Simulation summary

According to r²SCAN+rVV10//rev-vdW-DF2, F-precovered Ru(0001) (11.8 F per nm²) with adsorbed CO (1.02 nm² cell) (remark: the same calculation in rev-vdW-DF2 missed its lab check on clean surfaces) has an adsorption energy E_ads (negative = bound) of -1.50 eV and a coverage-induced change in adsorption energy from the clean surface (positive if weaker) of 0.72 eV.

At the RPBE//rev-vdW-DF2 level, CH2OH adsorbed on Mo(321) precovered with 1.8 acac per nm² (1.67 nm² cell, acac: acetylacetonate) (remark: the same calculation in rev-vdW-DF2 missed its lab check on clean surfaces; the layer has a lower arrangement that the search missed; the clean surface's cell may differ in width) shows a coverage-induced change in adsorption energy from the clean surface (positive if weaker) of 0.18 eV.

According to r2SCAN meta-GGA, an O atom (bonded to 1 In and 2 Ga at 1.88 to 2.14 Å) in amorphous indium-gallium oxide (1:5 In:Ga) (defect-free, quenched sample 7) (remark: such values missed their lab check; a learned potential made the glass) has a ¹⁷O C_Q of 4.57 MHz and an electric-field-gradient (EFG) asymmetry η of 0.52.

According to PW6B95-D3(BJ)//ωB97X-D3(BJ), the gas-phase adduct of Ru(CH2CHCH2)2 with H2O preceding oxidative addition to form RuH(CH2CHCH2)2(OH) (singlet) (remark: not checked against measurements) has an enthalpy change from the free reactants at 298 K of -50.6 kJ/mol.

At the G0W0@ωB97X-D3(BJ)//ωB97X-D3(BJ) level, gaseous HfCp (name: (cyclopentadienyl)hafnium) (remark: not checked against measurements) shows an IE of occupied level 7, numbered from the top with degenerate levels merged of 14.1 eV, an IE of occupied level 8, numbered from the top with degenerate levels merged of 17.9 eV, an IE of occupied level 9, numbered from the top with degenerate levels merged of 18.4 eV, an IE of occupied level 10, numbered from the top with degenerate levels merged of 22.9 eV and an IE of occupied level 11, numbered from the top with degenerate levels merged of 27.3 eV.

According to HSE06 hybrid DFT, iridium substituting for gallium in zinc-blende GaP (F-43m) (in its lowest form at each charge) (remark: the spin is unsure; not checked against measurements) has a formation energy relative to the unstrained crystal at -1.5% hydrostatic volume strain, charge -1, Fermi energy at the valence band edge of -26 meV, a formation energy relative to the unstrained crystal at +1.5% hydrostatic volume strain, charge -1, Fermi energy at the valence band edge of 25 meV, a change in defect formation energy at -2% biaxial strain in the (001) plane, most favorable orientation, charge state -1, Fermi level at the VBM of -127 meV, a change in defect formation energy at +2% biaxial strain in the (001) plane, most favorable orientation, charge state -1, Fermi level at the VBM of -103 meV, an E_form(ε = -1%) − E_form(ε = 0), uniaxial σ ∥ [110], q = -1, EF = EV, lowest-energy orientation of -70 meV and an E_form(ε = +1%) − E_form(ε = 0), uniaxial σ ∥ [110], q = -1, EF = EV, lowest-energy orientation of -25 meV.

At the rev-vdW-DF2 level, CH3CH2OH adsorbed on the (111) surface of Ir precovered with 2.5 Me-amd per nm² (1.61 nm² cell, Me-amd: N,N'-dimethylacetamidinate) shows a net charge of the adsorbed species by Bader analysis of -0.08 e, an adsorbate-induced work function change of 0.16 eV and a highest harmonic wavenumber of the adsorbate of 3337 cm⁻¹.

According to r2SCAN meta-GGA, tetragonal (P42/nmc) Hf0.5Zr0.5O2 with Tm on 6.25% of the cation sites and compensating vacancies on 1.56% of the O sites (stress-free, one quasi-random Hf15Zr15Tm2O63 cell) (remark: the same calculation in r2SCAN+rVV10 missed its lab check) has an energy above the polar orthorhombic phase (Pca2_1) of 26.3 meV per formula unit.

At the RPBE//r²SCAN+rVV10 level, the etch step *OH + *OH → *O + H2O(g) (H2O forming from OH and a neighbouring OH; once the site has reacted with 2 HF) on bare (111)-oriented bixbyite In2O3 surface (1.78 nm² cell) (remark: not checked against measurements; a better way to the gas may need less; the initial surface may have a lower form) shows an effective barrier (largest energy rise from an earlier to a later state along the pathway, including desorption) of 1.99 eV.

At the r²SCAN+rVV10 level, clean amorphous Al2O3 with adsorbed BCl3 (coverage 0.90 per nm², intact) (remark: one small patch, and a learned potential made the glass; at best metastable, as a reacted form is lower in r2SCAN+rVV10; a bond of the surface opens) shows a surface deformation energy of 1.33 eV, an adsorbate strain energy (distortion/interaction analysis) of 2.03 eV, an interaction energy of adsorbate and substrate frozen in their adsorbed geometries of -5.47 eV, a nonlocal dispersion contribution to the adsorption energy of -0.29 eV, a ΔZPVE upon adsorption of 0.03 eV and a highest harmonic vibrational frequency of the adsorbate of 1048 cm⁻¹.

According to r²SCAN+rVV10, the etch step *Zr + *OH + HF(g) + HF(g) → *Zr-F + HF(g) + H2O(g) (HF turning OH into H2O, with a second HF as the proton's relay) on hydroxylated monoclinic ZrO2(001), with 7.5 bridging OH per nm² (1.07 nm² cell) (remark: not checked against measurements; a better way to the gas may need less) has a total desorption energy of the two gaseous products of 2.04 eV.

At the r²SCAN+rVV10 on rescaled r²SCAN geometries level, bromine in an interstitial position in RhAl (Pm-3m) (most stable site, Br next to 2 Al and 4 Rh, Br taken from HBr with release of H2) (remark: not checked against measurements; the small cell strains the interstitial, raising its energy) shows a solution energy without ZPE correction of 9.97 eV and a zero-point-corrected dissolution energy (zero-point term from r²SCAN) of 9.99 eV.

According to HSE06 hybrid DFT, silicon substituting for aluminum in ordered Ga0.875Al0.125As (F-43m) (an ordered alloy, with the pure elements as reservoirs) (remark: not checked against measurements) has a formation energy (EF = Eg/2) of 1.26 eV, a stable charge state q at midgap EF of 1 e and a defect formation energy ΔHD,q (q = +1, EF = EV) of 0.52 eV.

According to RPBE//rev-vdW-DF2, H2(ads) on Mo3Si(110) with Si termination and a precoverage of 8.9 Si/nm² (1.35 nm² cell) (remark: the same calculation in rev-vdW-DF2 missed its lab check on clean surfaces; it binds differently on the clean surface) has a coverage-induced change in adsorption energy from the clean surface (positive if weaker) of 0.18 eV.

At the B2GP-PLYP-D3(BJ)//ωB97X-D3(BJ) level, the gas-phase dissociation TiCl3(Me-amd) → TiCl3 + Me-amd (Me-amd: N,N'-dimethylacetamidinato) (remark: not checked against measurements) shows a bond dissociation energy at 0 K of 3.93 eV.

At the r²SCAN+rVV10 level, layered hexagonal (held flat) AlN with Sr on 4.17% of the cation sites and Ti on 4.17% of the cation sites (stress-free, one quasi-random Al44Sr2Ti2N48 cell) shows a volume/cation of 20.30 Å^3 and a lattice parameter ratio c/a of 1.264.

At the transition-state theory with Eckart tunneling on ωB97M-V//ωB97X-D3(BJ) level, the gas-phase protolysis Ir(CH2CHCHCH2)Cp + CH3OH → Ir(CH2CHCHCH2)(CH3O) + CpH (remark: this method missed its lab check on rates) shows a log10 of the per-collision reaction probability at 100 °C in the high-pressure limit of -25.8, a log10 of the per-collision reaction probability at 200 °C in the high-pressure limit of -21.4, a log10 of the per-collision reaction probability at 300 °C in the high-pressure limit of -18.5 and a log10 of the per-collision reaction probability at 400 °C in the high-pressure limit of -16.5.

At the r²SCAN+rVV10 level, a slab model of the antipolar orthorhombic Pbca HfO2 (100) surface (free-standing, 6 cation layers) (indexed on a 10.0 × 5.2 × 5.0 Å cell, at -3% biaxial strain, bare) (remark: not checked against measurements; it may have no barrier to the lower form; only metastable) shows a mean cation–anion bond length in cation layer 1 (numbered from the higher-vacuum-level side) of 2.035 angstrom, a mean cation–anion bond length in cation layer 2 (numbered from the higher-vacuum-level side) of 2.078 angstrom, a mean cation–anion bond length in cation layer 3 (numbered from the higher-vacuum-level side) of 2.121 angstrom, a mean cation–anion bond length in cation layer 4 (numbered from the higher-vacuum-level side) of 2.111 angstrom, a mean cation–anion bond length in cation layer 5 (numbered from the higher-vacuum-level side) of 2.083 angstrom and a mean cation–anion bond length in cation layer 6 (numbered from the higher-vacuum-level side) of 2.050 angstrom.

According to binary-encounter-Bethe (BEB) theory on G0W0 levels//ωB97X-D3(BJ), gaseous InF3(OMe2) (name: (dimethyl ether)trifluoroindium) (remark: not checked against measurements) has a total cross section for ionization by electron impact at 15 eV of 0.512 Å², a total cross section for ionization by electron impact at 20 eV of 3.00 Å², a total cross section for ionization by electron impact at 30 eV of 7.49 Å², a total cross section for ionization by electron impact at 50 eV of 12.3 Å², a total cross section for ionization by electron impact at 70 eV of 14.1 Å² and a total cross section for ionization by electron impact at 100 eV of 14.7 Å².

At the rev-vdW-DF2 level, a single Mo_Si defect in the first atomic layer of TiSi(210) (Si/Ti termination) (axes b < c < a) shows a height of Mo relative to the top atomic plane of the clean surface of 0.29 angstrom, a distance of Mo from the ideal lattice position of 0.29 angstrom, a Mo–Ti NN distance of 2.43 angstrom, a Mo–Si NN distance of 2.53 angstrom, a Bader charge on Mo of -0.88 e and a maximum host-atom displacement Δr_max of 0.19 angstrom.

According to RPBE + transition-state theory with r²SCAN vibrations, Al3Hf (I4/mmm) (0.2 at.% excess Hf, D022 structure) (remark: the same calculation in r2SCAN missed its lab check on diffusion in compounds; a lower path may exist) has an Ea of Hf net-transport diffusivity (not tracer) at 300 °C, ∥ c of 3.01 eV, a log10 D_Hf (cm²/s) at 100 °C, ∥ c, net transport, not tracer of -43.4, a log10 D_Hf (cm²/s) at 300 °C, ∥ c, net transport, not tracer of -29.2 and a log10 D_Hf (cm²/s) at 400 °C, ∥ c, net transport, not tracer of -25.3.

At the harmonic transition-state theory on rev-vdW-DF2 level, the elementary step SiH2Cl2* → SiH2Cl* + Cl* on NiSi2(111) (Si termination) with PF3 pre-adsorbed at 1.7 per nm² (1.15 nm² cell) (remark: this method missed its lab check on clean surfaces' barriers; any barrier to entering the layer is left out; only an estimate, as no saddle converged) shows a base-10 logarithm of the reaction probability per incident gas molecule at 300 °C, if not blocked by the layer of -4.6.

According to HSE06 hybrid DFT, Al on Si's site next to Pt on Si's site in diamond cubic Si (Fd-3m) (net spin 1 μB at charge 0 and 0 μB at charge -1) (remark: the spin is unsure) has a generalised configuration coordinate offset ΔQ between the 0 and -1 charge states of 2.58 amu^½ Å and a largest atomic displacement between the 0 and -1 charge states of 0.14 angstrom.

At the DFT (PBEsol) level, perovskite SrHfO3 with 1 In and 1 Nb both substituting for Hf per 8 formula units (lowest arrangement found, stress-free, space group P-1, pseudocubic axes a ≤ b ≤ c) (remark: not checked against measurements) shows an a-axis length of 4.058 angstrom, a b-axis length of 4.067 angstrom, a c of 4.077 angstrom, a Vf.u. of 67.29 Å^3, a ⟨B–X–B⟩ angle (B = octahedral cation, X = bridging anion) of 156.4 degrees and a maximum absolute deviation of the lattice angles α, β, γ from 90° of 0.4 degrees.

According to RPBE on r²SCAN+rVV10 geometries, a wurtzite Al0.67Sc0.33N(0001) capacitor with short-circuited Mo(110) electrodes (8 cation planes thick, ordered alloy with zigzag chains of the rarer cation, bcc Mo strained to fit the film, single domain, with Ga in place of all the outermost cations at its top interface) (remark: not checked against measurements; an interface reacted; such voltages were far off in lab checks, mostly with the wrong sign) has a built-in potential at zero displacement field (top minus bottom electron barrier) of 0.10 V.

At the DFT (PBEsol) level, Y diffusion along the coincidence interface of Rh(111) with O-terminated α-quartz SiO2(0001) (matched at 13:4 surface cells, rotated by 13.9°, SiO2 strained by -1.5% and -1.5%) (remark: the same calculation in r2SCAN missed its lab check; an idealized interface) shows an activation energy for migration of the Y–vacancy pair on Rh sites along [-101] of 3.74 eV and an activation energy for migration of the Y–vacancy pair on Rh sites along [1-21] of 3.74 eV.

At the r2SCAN meta-GGA level, an In atom (bonded to 5 O; 3.09 Å from the defect) at an O vacancy holding one H (charge -1; as H on metal; the missing O was bonded to 2 In and 1 Ga; nearest metals In at 1.6 Å, In at 2.1 Å, Ga at 2.4 Å, Zn at 3.6 Å and In at 3.9 Å) in amorphous In-Ga-Zn oxide (In:Ga:Zn = 10:1:1) (remark: such values missed their lab check, which had only other elements; a learned potential made the glass; it may ionize in a larger cell; metals trap two of the electrons, and in HSE06 such forms are almost never as stable as charge +1) shows a ¹¹⁵In nuclear quadrupole coupling constant (C_Q) of -262 MHz and an electric-field-gradient (EFG) asymmetry η of 0.89.

According to B3LYP-D4/C-PCM, the first transition state in the aqueous cleavage of the Si-O bond of Si(OH)2-O in the ring Si(OH)2O(SiH2O) (a cluster model of strained SiO2) by HF with HCl (3 further explicit waters, etchant at 1 mol/L, its parts already together, associative path; at this point: Si-F forms) has a length of the Si–O bond to the leaving group of 1.684 angstrom, an unsigned wavenumber of the imaginary mode of 100 cm⁻¹, a forming Si–F bond distance of 2.518 angstrom and an angle θ between the incipient bond and the bond to the leaving group (LG) of 170 degrees.

According to LAK on r²SCAN geometries, an O atom (bonded to 4 In; 3.46 Å from the defect) (the lower in coupling of 2 such) at an O vacancy (charge 0; the missing O was bonded to 2 In and 1 Zn; nearest metals In at 1.5 Å, In at 1.9 Å, Zn at 2.1 Å, Zn at 3.6 Å and In at 3.6 Å) in amorphous indium-zinc oxide (2:1 In:Zn) (remark: such values missed their lab check; a learned potential made the glass; includes a lasting rearrangement of the glass) has a ¹⁷O C_Q of -2.64 MHz.

At the rev-vdW-DF2 level, bond scission in Ta(CH3OH)(CH3O)2N* to give Ta(CH3O)2N* and CH3OH* on the N-terminated ε-TaN(10-11) slab (remark: this method missed its lab check; the barrier may be too low, as DFT didn't follow the whole path) shows an intrinsic activation energy of the surface step, from the adsorbed reactant of 0.29 eV.

At the ωB97X-D3(BJ) level, the transition state of the gas-phase ligand exchange TaH3Cp2 + Al(CH3)3 → TaH2(CH3)Cp2 + AlH(CH3)2 (singlet path) shows a distance between the Ta and H atoms of the bond being broken of 2.31 angstrom, a Mayer bond order of the scissile tantalum–hydrogen bond of 0.35, a distance between the Al and C atoms of the bond being broken of 2.03 angstrom, a Mayer bond order of the scissile aluminum–carbon bond of 0.81, a forming Ta–C bond length of 3.02 angstrom and a Mayer bond order of the forming Ta-C bond of 0.34.

At the DD-PBE0 on HSE06 geometries level, the magnesium-carbon pair (Mg_Si–C_Si) in 4H-SiC (P6_3mc) (4H polytype, charge -1, spin 1/2, on the quasi-cubic site of Si and the quasi-cubic site of Si, about C1 symmetry, nucleus: C with 3 Si at 1.82 to 1.83 Å and 1 Mg at 2.08 Å, 3.42 Å from the atom with the most spin) shows a Voronoi spin population of the atom of 0.027 electrons.